First-principles data

When the gas-phase reaction TaF5(PH3) → TaF5 + PH3 is calculated with ωB97M-V//PBE0-D3(BJ) (remark: not checked against measurements), the ΔG_rxn at 298 K and 1 bar is 15 kJ mol⁻¹, the ΔG_rxn at 500 K and 1 bar is -13 kJ mol⁻¹ and the ΔG_rxn at 700 K and 1 bar is -40 kJ mol⁻¹.